First-principles data

[rev-vdW-DF2] α-cristobalite SiO2(101) with 4.9 single silanols per nm², band of the antisymmetric N-C stretch of CH3 bonded to N (mixed with the rock of CH3 bonded to N; the higher in wavenumber of 2 such; one mode per cell) at the reacting site after the step O-HfCl3* + Me2NNH2 → O-HfCl2(NHNMe2)* + HCl (earlier: HfCl4 binds at O-H and loses Cl as HCl), 1.6 nm² cell (remark: such values missed their lab check in r2SCAN+rVV10; the product may have lower forms): harmonic vibrational frequency = 1182 cm⁻¹